Crystal	Case	Functional	Remark	Result
bare TiN (100) substrate	surface Ti atom (bonded to 5 N, and to O of the adsorbate; 0.1 Å below the adsorbate-free surface's top heavy atom; one of 2 alike) beside intact adsorbed acetylacetone (enol), coverage 0.86 per nm²	r²SCAN ΔSCF on r²SCAN+rVV10 geometries	its lab check passed, but had no case like this	Ti 2p3/2 binding energy shift relative to the substrate peak 0.31 eV; initial-state component of the Ti 2p3/2 binding energy shift with respect to the substrate line 0.38 eV; ΔBE_final(Ti 2p3/2) vs. substrate peak -0.07 eV
clean (001) face of TiSi2 in the C54 structure	surface Ti atom (bonded to H and 8 Si; level with the adsorbate-free surface's top heavy atom) beside intact adsorbed SiHMe3, coverage 0.64 per nm²	r²SCAN ΔSCF on r²SCAN+rVV10 geometries	its lab check passed, but had no case like this; the thin slab distorts; the surface is metastable, as it has a lower form; at best metastable, as a reacted form is lower	Ti 2p3/2 binding energy shift relative to the substrate peak 0.43 eV; initial-state component of the Ti 2p3/2 binding energy shift with respect to the substrate line 0.76 eV; ΔBE_final(Ti 2p3/2) vs. substrate peak -0.33 eV
hydroxylated anatase TiO2(001), with 4.7 terminal OH per nm²	Ti atom (in C9H21O3Ti; bonded to 3 O, and to 2 O of the surface) of the adsorbed product of the step O-H* + Ti(OiPr)4 → O-Ti(OiPr)3* + iPrOH, coverage 0.78 per nm²	r²SCAN ΔSCF on r²SCAN+rVV10 geometries	not checked against measurements; the real surface's full reconstruction is left out; the product may have lower forms; less sure for a transition metal in a compound	core-level Ti 2p3/2 binding-energy shift (relative to Ti bonded to 4 O in gaseous Ti(OiPr)4) 0.23 eV; initial-state part of the Ti 2p3/2 shift (relative to Ti bonded to 4 O in gaseous Ti(OiPr)4) 1.29 eV; final-state (screening) part of the Ti 2p3/2 shift (relative to Ti bonded to 4 O in gaseous Ti(OiPr)4) -1.06 eV